Computed values

At the HSE06 level, C on O's site in amorphous HfSiO4 (mean over sites) (remark: this method failed its lab check; a learned potential made the glass) shows a (+1/+2) thermodynamic transition level above the valence band edge of 2.75 eV, a (+1/+2) thermodynamic transition level below the conduction band edge of 3.19 eV, a (0/+1) thermodynamic transition level above the valence band edge of 3.11 eV, a (0/+1) thermodynamic transition level below the conduction band edge of 2.83 eV, a (-1/0) thermodynamic transition level above the valence band edge of 3.49 eV and a (-1/0) thermodynamic transition level below the conduction band edge of 2.45 eV. At the r2SCAN+rVV10 level, glassy silicon aluminum boron oxynitride (Si0.56Al0.23B0.21O0.89N0.593) (remark: a learned potential made the glass) shows a harmonic lattice specific heat C_V at 100 K of 0.215 J/(g K), a harmonic lattice specific heat C_V at 150 K of 0.376 J/(g K), a harmonic lattice specific heat C_V at 200 K of 0.521 J/(g K), a harmonic lattice specific heat C_V at 250 K of 0.646 J/(g K), a harmonic lattice specific heat C_V at 300 K of 0.751 J/(g K) and a harmonic lattice specific heat C_V at 400 K of 0.911 J/(g K). According to r2SCAN+rVV10, glassy Te0.84As0.08Se0.08 (remark: a learned potential made the glass) has a density (d) of 5.611 g/cm3, a modulus of elasticity of 19.423 GPa, a mean coordination number (MCN) of 2.287, a mean bond length ⟨d⟩ of 2.785 Å and an E_form of 0.115 eV atom⁻¹. According to HSE06, C on N's site in amorphous AlN (mean over sites) (remark: this method missed its lab check in oxides; a learned potential made the glass) has an unrelaxed charge transition level from E_VBM, +2 → +1 in the +2 geometry of 1.77 eV, an E_CBM − ε_vert(+2→+1) of 1.76 eV, an unrelaxed charge transition level from E_VBM, 0 → -1 in the 0 geometry of 2.44 eV, an E_CBM − ε_vert(0→-1) of 1.07 eV, an unrelaxed charge transition level from E_VBM, -1 → 0 in the -1 geometry of 0.57 eV and an E_CBM − ε_vert(-1→0) of 2.97 eV. At the HSE06 level, Ir on In's site in amorphous InGaZnO4 (mean over sites) (remark: this method failed its lab check; a learned potential made the glass) shows a (+1/+2) thermodynamic transition level above the valence band edge of 1.27 eV, a (+1/+2) thermodynamic transition level below the conduction band edge of 1.42 eV, a (0/+1) thermodynamic transition level above the valence band edge of 2.15 eV and a (0/+1) thermodynamic transition level below the conduction band edge of 0.54 eV. At the r2SCAN+rVV10 level, glassy Al0.32Ge0.07Te0.61O1.84 (remark: a learned potential made the glass) shows an electronic contribution to the dielectric constant of 3.73 and an ε(0) of 14.7. According to r2SCAN+rVV10, glassy Se0.56Sb0.33In0.11 (remark: a learned potential made the glass) has a density (d) of 5.399 g/cm3, a modulus of elasticity of 24.383 GPa, a mean coordination number (MCN) of 2.943, a mean bond length ⟨d⟩ of 2.693 Å and an E_form of -0.270 eV atom⁻¹. According to r2SCAN+rVV10, glassy aluminum boron oxynitride (Al0.67B0.33O0.782N0.479) (remark: a learned potential made the glass) has a ⟨Z*⟩ of Al of 2.75 e, a ⟨Z*⟩ of B of 2.05 e, a ⟨Z*⟩ of N of -2.15 e and a ⟨Z*⟩ of O of -1.90 e. At the r2SCAN with HSE06's shift level, glassy Bi0.44Ba0.4Pb0.16O1.22 (remark: a learned potential made the glass) shows a calculated E_Tauc of 3.021 eV and an index of refraction (n) for 633 nm light of 2.140. At the r2SCAN+rVV10 level, glassy silicon-carbon-nitrogen-hydrogen (36 at.% Si, 26 at.% C, 26 at.% N and 12 at.% H, 2.905 g/cm3) (remark: a learned potential made the glass) shows a modulus of elasticity of 279.113 GPa, a mean coordination number (MCN) of 3.674, a mean bond length ⟨d⟩ of 1.787 Å, an E_form of -0.373 eV atom⁻¹ and a p of 1.795 GPa. At the r2SCAN+rVV10 level, glassy Ge0.34As0.3Te0.22Se0.14 (remark: a learned potential made the glass; its conductivities tend to be high) shows a Cahill minimum lattice thermal conductivity at 300 K of 0.34 W/m·K, a high-temperature limit of the Cahill-Pohl minimum thermal conductivity of 0.35 W/m·K, a P-wave velocity V_P of 2.74 km/s and a shear sound velocity of 1.54 km/s. At the r2SCAN+rVV10 level, glassy La0.71Zr0.29O1.65 (remark: a learned potential made the glass) shows an electronic contribution to the dielectric constant of 4.34 and an ε(0) of 25.6. According to r2SCAN+rVV10, glassy Se0.39Sb0.35Ge0.26 (remark: a learned potential made the glass) has a mass per unit volume of 5.27 g/cm3. According to r2SCAN with HSE06's shift, glassy Se0.61Sb0.29Ge0.1 (remark: a learned potential made the glass; this method failed a lab check: Tauc gap, between like materials) has a calculated E_Tauc of 1.552 eV. At the r2SCAN+rVV10 level, amorphous Al51Si49 oxynitride with 22% N (remark: a learned potential made the glass; this method failed its lab check; its conductivities tend to be low) shows a thermal conductivity at 100 K from Allen-Feldman theory of 0.489 W/m·K, a thermal conductivity at 150 K from Allen-Feldman theory of 0.749 W/m·K, a thermal conductivity at 200 K from Allen-Feldman theory of 0.943 W/m·K, a thermal conductivity at 250 K from Allen-Feldman theory of 1.08 W/m·K, a thermal conductivity at 400 K from Allen-Feldman theory of 1.33 W/m·K and a thermal conductivity at 500 K from Allen-Feldman theory of 1.41 W/m·K. At the r2SCAN+rVV10 level, glassy Te0.85Ge0.15 (remark: a learned potential made the glass) shows a harmonic lattice specific heat C_V at 500 K of 0.207 J/(g K) and a harmonic lattice specific heat C_V at 600 K of 0.208 J/(g K). At the r2SCAN+rVV10 level, glassy In0.64Zn0.23W0.13O1.58 (remark: a learned potential made the glass; this method failed its lab check; its conductivities tend to be low) shows a thermal conductivity at 100 K from Allen-Feldman theory of 0.418 W/m·K, a thermal conductivity at 150 K from Allen-Feldman theory of 0.544 W/m·K, a thermal conductivity at 200 K from Allen-Feldman theory of 0.631 W/m·K, a thermal conductivity at 250 K from Allen-Feldman theory of 0.690 W/m·K, a thermal conductivity at 400 K from Allen-Feldman theory of 0.781 W/m·K and a thermal conductivity at 500 K from Allen-Feldman theory of 0.808 W/m·K. According to r2SCAN+rVV10, amorphous Nb62Bi38 oxide (remark: a learned potential made the glass; this method failed its lab check; its conductivities tend to be low) has a thermal conductivity at 100 K from Allen-Feldman theory of 0.340 W/m·K, a thermal conductivity at 150 K from Allen-Feldman theory of 0.463 W/m·K, a thermal conductivity at 200 K from Allen-Feldman theory of 0.552 W/m·K, a thermal conductivity at 250 K from Allen-Feldman theory of 0.616 W/m·K, a thermal conductivity at 400 K from Allen-Feldman theory of 0.721 W/m·K and a thermal conductivity at 500 K from Allen-Feldman theory of 0.754 W/m·K. According to r2SCAN+rVV10, glassy La0.73Si0.27O1.64 (remark: a learned potential made the glass) has a density (d) of 5.505 g/cm3, a modulus of elasticity of 76.059 GPa, a mean cationic coordination number ⟨CN⟩ of 6.239, a mean bond length ⟨d⟩ of 2.353 Å and an E_form of -3.580 eV atom⁻¹. At the r2SCAN+rVV10 level, glassy Hf0.59Y0.31Ta0.1O1.9 (remark: a learned potential made the glass; this method failed its lab check; its conductivities tend to be low) shows an Allen-Feldman thermal conductivity at 300 K of 0.839 W/m·K and a thermal diffusivity at 300 K of 0.337 mm²/s. At the r2SCAN with HSE06's shift level, glassy Al0.43Zr0.29Hf0.28O1.78 (remark: a learned potential made the glass) shows a calculated E_Tauc of 5.467 eV and an index of refraction (n) for 633 nm light of 1.954. At the r2SCAN+rVV10 level, glassy Si0.62Al0.26Li0.12O1.69 (remark: a learned potential made the glass) shows a harmonic lattice specific heat C_V at 500 K of 1.02 J/(g K) and a harmonic lattice specific heat C_V at 600 K of 1.09 J/(g K). At the r2SCAN+rVV10 level, amorphous As28Se72 (remark: a learned potential made the glass) shows a mass per unit volume of 4.33 g/cm3. According to r2SCAN+rVV10, amorphous Sn73Ga17In10 oxide (remark: a learned potential made the glass) has a mass per unit volume of 6.31 g/cm3. According to r2SCAN+rVV10, glassy Sb0.4Se0.38S0.22 (remark: a learned potential made the glass) has a ⟨Z*⟩ of S of -2.27 e, a ⟨Z*⟩ of Sb of 3.27 e and a ⟨Z*⟩ of Se of -2.10 e. At the HSE06 level, glassy Si0.82Sr0.12Mg0.06O1.82 (remark: a learned potential made the glass) shows a calculated E_g including tail states of 5.589 eV. According to r2SCAN+rVV10, glassy InZnSnOx (In:Zn:Sn = 61:28:11) (remark: a learned potential made the glass) has a mass per unit volume of 6.60 g/cm3. At the r2SCAN level, amorphous In66Sn24W10 oxide (remark: a learned potential made the glass) shows an ε_s of 15.747. According to r2SCAN+rVV10, amorphous Si53Zn38B9 oxide (remark: a learned potential made the glass) has a ⟨Z*⟩ of B of 2.22 e, a ⟨Z*⟩ of O of -1.68 e, a ⟨Z*⟩ of Si of 3.18 e and a ⟨Z*⟩ of Zn of 2.00 e. According to r2SCAN+rVV10, amorphous Sb26Ge8S66 (remark: a learned potential made the glass) has a harmonic lattice specific heat C_V at 100 K of 0.245 J/(g K), a harmonic lattice specific heat C_V at 150 K of 0.311 J/(g K), a harmonic lattice specific heat C_V at 200 K of 0.350 J/(g K), a harmonic lattice specific heat C_V at 250 K of 0.373 J/(g K), a harmonic lattice specific heat C_V at 300 K of 0.387 J/(g K) and a harmonic lattice specific heat C_V at 400 K of 0.402 J/(g K). According to HSE06, interstitial gold in glassy Si3N4 (averaged over sites) (remark: this method failed its lab check in oxides; a learned potential made the glass) has a (+1/+2) thermodynamic transition level above the valence band edge of 0.04 eV, a (+1/+2) thermodynamic transition level below the conduction band edge of 4.17 eV, a (0/+1) thermodynamic transition level above the valence band edge of 2.54 eV, a (0/+1) thermodynamic transition level below the conduction band edge of 1.67 eV, a (-1/0) thermodynamic transition level above the valence band edge of 2.10 eV and a (-1/0) thermodynamic transition level below the conduction band edge of 2.11 eV. At the r2SCAN+rVV10 level, glassy Al0.5Ge0.5O1.75 (remark: a learned potential made the glass) shows a Cahill minimum lattice thermal conductivity at 300 K of 1.1 W/m·K, a high-temperature limit of the Cahill-Pohl minimum thermal conductivity of 1.2 W/m·K, a P-wave velocity V_P of 5.53 km/s and a shear sound velocity of 3.14 km/s.